Ga₂IrCr in Fm-3m, cubic, Ru at the Ir position, 1 in every 8 substituted by r²SCAN => substitution energy E_sub 0.02 eV
ZnMo₃ in Pm-3n, cubic, Cd at the Zn position, 1 in every 8 substituted by LDA (remark: doubtful: it includes the strain energy of another functional's geometry) => substitution energy E_sub 1.30 eV
CuBa₂O₃ in Immm, orthorhombic, Sb at the Cu position, 1 in every 5 substituted by PET-OMAD-S (machine-learned potential) => substitution energy E_sub -0.65 eV
Bi₂Si₃O₉ in P6₃/m, hexagonal, Cr at the Bi position, 1 in every 4 substituted by r²SCAN (remark: doubtful) => substitution energy E_sub -0.52 eV
Cu₃AsS₄ in P-43m, cubic, Cd at the Cu position, 1 in every 12 substituted by GGA-PBEsol => substitution energy E_sub -0.10 eV
platinum(II) sulfide in P4₂/m, tetragonal, Cu at the Pt position (site 2 of 3), 1 in every 16 substituted by HSE (remark: doubtful: it includes the strain energy of another functional's geometry) => substitution energy E_sub 1.21 eV
BiAuSr in P6₃/mmc, hexagonal, As at the Bi position, 1 in every 8 substituted by r²SCAN-L (remark: doubtful: it includes the strain energy of another functional's geometry) => substitution energy E_sub -0.47 eV
CrPbCs₂Cl₆ in I4/m, tetragonal, Sb at the Pb position, 1 in every 4 substituted by MS-PBEl (remark: doubtful: it includes the strain energy of another functional's geometry) => substitution energy E_sub 1.82 eV
Al₂Ir in P31m, trigonal, Sn at the Al position (13-fold site), 1 in every 36 substituted by rev-vdW-DF2 (remark: doubtful: it includes the strain energy of another functional's geometry) => substitution energy E_sub 1.90 eV
Ag₁₆Ca₆N in Im-3m, cubic, Zr at the Ca position, 1 in every 12 substituted by r²SCAN => substitution energy E_sub 0.91 eV
NiCuSrP₂ in I-4m2, tetragonal, Zn at the Ni position, 1 in every 5 substituted by mBEEF (remark: doubtful: it includes the strain energy of another functional's geometry) => substitution energy E_sub 0.72 eV
yttrium scandate in R3, rhombohedral, Pb at the Sc position (site 2 of 2), 1 in every 8 substituted by PET-OMat-S+D3(BJ) (machine-learned potential) => substitution energy E_sub 6.62 eV
HgMg₃Se₄ in P-43m, cubic, Tl at the Hg position, 1 in every 4 substituted by GGA-PBEsol => substitution energy E_sub 0.55 eV
Hf₄S₄SeTe₃ in P1, triclinic, P at the Te position (site 3 of 3), 1 in every 6 substituted by rev-vdW-DF2 (remark: doubtful: it relaxed to a cell whose proportions differ from the given one's by over 8%) => substitution energy E_sub 0.76 eV
TaBiBa₂O₆ in C2/m, monoclinic, Mg at the Bi position, 1 in every 4 substituted by BEEF-vdW (remark: doubtful: it includes the strain energy of another functional's geometry) => substitution energy E_sub -2.36 eV
IrNb in Pmma, orthorhombic, Cu at the Nb position (site 2 of 2), 1 in every 12 substituted by r²SCAN+SOC (remark: doubtful: it includes the strain energy of another functional's geometry) => substitution energy E_sub 1.15 eV
Sc3HfAl8 in R3m, Y substituting for Sc (next to 12 Al, 1 Hf and 3 Sc), 1 in 12 by r²SCAN+SOC (remark: doubtful: it includes the strain energy of another functional's geometry) => substitution energy E_sub -0.02 eV
W₃NbSe₆Te₂ in Pm, monoclinic, Mo at the W position (site 1 of 3), 1 in every 6 substituted by rVV10 => substitution energy E_sub -0.47 eV
tau-manganese aluminum in P4/mmm, tetragonal, Sb at the Mn position, 1 in every 16 substituted by TM (remark: doubtful: it includes the strain energy of another functional's geometry) => substitution energy E_sub 2.06 eV
La₂BaS₄ in I-42d, tetragonal, Sb at the S position, 1 in every 16 substituted by SevenNet-0+D3(BJ) (machine-learned potential) => substitution energy E_sub 3.56 eV
Ti₃Sr₂O₈ in C2/m, monoclinic, Ta at the Ti position (site 2 of 2), 1 in every 6 substituted by r²SCAN+D3(BJ)-ATM (remark: doubtful: it includes the strain energy of another functional's geometry) => substitution energy E_sub 1.14 eV
Mg3Si2 in P4/mbm, As substituting for Si, 1 in 16 by r²SCAN (remark: doubtful) => substitution energy E_sub -0.75 eV
SnWS₄ in P-3m1, trigonal, P at the S position (site 3 of 4), 1 in every 24 substituted by r²SCAN+D3(BJ) => substitution energy E_sub 1.66 eV
SnPdY in P31m, trigonal, Pt at the Pd position (next to 6 Sn and 3 Y), 1 in every 9 substituted by HSE => substitution energy E_sub -0.42 eV
Al₂Cu₂S₃Se in C2, monoclinic, Zn at the Al position, 1 in every 8 substituted by vdW-DF-cx (remark: doubtful: it includes the strain energy of another functional's geometry) => substitution energy E_sub 1.33 eV
In₂SrBa₂As₄ in P-1, triclinic, Ge at the As position (3-fold site), 1 in every 16 substituted by GGA-PBEsol => substitution energy E_sub 0.87 eV
Cd₄PbS₃Se₂ in C2/m, monoclinic, Zn at the Cd position (next to 3 S and 3 Se), 1 in every 12 substituted by r²SCAN => substitution energy E_sub 0.29 eV
Ge₅Si₂C in Pm, monoclinic, As at the Ge position (site 3 of 5), 1 in every 20 substituted by HSE (remark: doubtful: it includes the strain energy of another functional's geometry) => substitution energy E_sub 0.55 eV
TiZrHfS₆ in P3m1, trigonal, N at the S position (site 1 of 6), 1 in every 24 substituted by HSE06+D3(BJ) (remark: doubtful: it includes the strain energy of another functional's geometry) => substitution energy E_sub 2.17 eV
dicobalt boride in I4/mcm, tetragonal, P at the B position, 1 in every 8 substituted by PET-OMat-S (machine-learned potential) => substitution energy E_sub 0.02 eV
rhombohedral nickel carbide, Pd at the Ni position, 1 in every 24 substituted by GGA-PBEsol => substitution energy E_sub 0.50 eV
Zn₃MgSSe₃ in Cm, monoclinic, Sb at the Mg position, 1 in every 4 substituted by PET-OMat-S (machine-learned potential) => substitution energy E_sub 3.95 eV